rhombohedral Rb$_{2}$CdGeBr$_{6}$ in R$\bar{3}$
functional: r²SCAN+rVV10
effective mass of electrons: 0.31 m0